## B4GaTi3 in Pmmm, orthorhombic
DFT (r2SCAN) results
ε″ (interband, 3 eV): 16
ε″ (interband, 5 eV): 11